DFT results

Crystal & Space group & Functional & Result & lab value \\
\hline
As$_2$O$_8$SrV & C2/m & r²SCAN+U shifted to the HSE06 gap & refractive index at long wavelengths 1.88; electronic permittivity 3.52; refractive index at 589 nm 1.92; birefringence at long wavelengths 0.091; birefringence at 589 nm 0.108; Abbe number 23 & - \\
keatite O$_2$Si & - & r²SCAN shifted to the HSE06 gap & refractive index at long wavelengths 1.49; electronic permittivity 2.22; refractive index at 589 nm 1.50; birefringence at long wavelengths 0.001; birefringence at 589 nm 0.001; Abbe number 91 & O2Si (amorphous): refractive index 1.46 (glass); O2Si (phase not stated): electronic permittivity 2.3 (from n squared); O2Si (quartz, P3121): size of the birefringence 0.0087 (single crystal, at 1053 nm) \\
Ga$_2$PoSe$_4$ & I4/m & r²SCAN+rVV10 shifted to the HSE06 gap & refractive index at long wavelengths 2.94; electronic permittivity 8.62; refractive index at 589 nm 3.30; birefringence at long wavelengths 0.458; birefringence at 589 nm 0.705; onset of direct absorption at 1 per μm 2.59 eV & - \\
PdTeIBr & P-1 & r²SCAN+rVV10 shifted to the HSE06 gap & refractive index at long wavelengths 3.68; electronic permittivity 13.5; refractive index at 589 nm 4.45; birefringence at long wavelengths 0.884; birefringence at 589 nm 0.823; onset of direct absorption at 1 per μm 1.27 eV & - \\
K2CrF6 & P63mc & r²SCAN+U shifted to the HSE06 gap & refractive index at long wavelengths 1.53; electronic permittivity 2.34; refractive index at 589 nm 1.55; birefringence at long wavelengths 0.012; birefringence at 589 nm 0.013; Abbe number 38 & - \\
LiSrGdTe$_3$ (lithium strontium gadolinium telluride) & Cmcm & r²SCAN+rVV10 shifted to the HSE06 gap & refractive index at long wavelengths 2.68; electronic permittivity 7.16; refractive index at 589 nm 3.08; birefringence at long wavelengths 0.081; birefringence at 589 nm 0.228; onset of direct absorption at 1 per μm 2.23 eV & - \\
BrCdCl$_3$Sn & Cmcm & r²SCAN+rVV10 shifted to the HSE06 gap & refractive index at long wavelengths 2.08; electronic permittivity 4.34; refractive index at 589 nm 2.18; birefringence at long wavelengths 0.100; birefringence at 589 nm 0.171; Abbe number 13 & - \\
AgLaO$_8$Se$_2$ & P$\bar{3}$m1 & r²SCAN shifted to the HSE06 gap & refractive index at long wavelengths 1.73; electronic permittivity 2.98; refractive index at 589 nm 1.75; birefringence at long wavelengths 0.054; birefringence at 589 nm 0.055; Abbe number 46 & - \\
In$_2$CrF$_5$ (indium chromium fluoride) & C2/m & r²SCAN+U+rVV10 shifted to the HSE06 gap & refractive index at long wavelengths 2.01; electronic permittivity 4.06; refractive index at 589 nm 2.15; birefringence at long wavelengths 0.212; birefringence at 589 nm 0.292; onset of direct absorption at 1 per μm 2.65 eV & - \\
Br$_2$ClK$_5$O & Immm & r²SCAN+rVV10 shifted to the HSE06 gap & refractive index at long wavelengths 1.58; electronic permittivity 2.50; refractive index at 589 nm 1.61; birefringence at long wavelengths 0.013; birefringence at 589 nm 0.014; onset of direct absorption at 1 per μm 3.16 eV & - \\
HgIn2SnI4 & C2/m & r²SCAN+rVV10 shifted to the HSE06 gap & refractive index at long wavelengths 3.00; electronic permittivity 8.97; refractive index at 589 nm 3.74; birefringence at long wavelengths 0.363; birefringence at 589 nm 0.955; onset of direct absorption at 1 per μm 1.57 eV & - \\
Mg$_3$Nb$_2$O$_8$ (magnesium niobium oxide) & Cmce & r²SCAN shifted to the HSE06 gap & refractive index at long wavelengths 1.90; electronic permittivity 3.61; refractive index at 589 nm 1.93; birefringence at long wavelengths 0.031; birefringence at 589 nm 0.033; Abbe number 41 & - \\